Q: What does ωB97X-D3(BJ) give for gaseous c-C5F10 (name: decafluorocyclopentane)?
A: The q$_{Hirshfeld}$ per F atom is -0.07 e, the least positive Hirshfeld partial charge among the carbon atoms is 0.13 e and the most positive C net atomic charge by Hirshfeld partitioning is 0.14 e.